r2SCAN meta-GGA predicts that cubic F1 Li1 (Fm-3m) (tensile loading in the [111] direction, uniaxial stress state) has a σ_true at 15% tensile strain of 20.8 GPa.

rev-vdW-DF2//r²SCAN+rVV10 predicts that hydroxyl-covered β-Ga2O3(010) (terminal OH: 5.8/nm², bridging OH: 5.8/nm²) after an uptake of 4.4 HF/nm² (in-plane supercell area: 1.37 nm2) (remark: a lower structure may exist; the starting surface has a lower form) has a vacuum level shift relative to the unmodified surface, referenced to the electrostatic potential deep in the slab of 0.11 eV.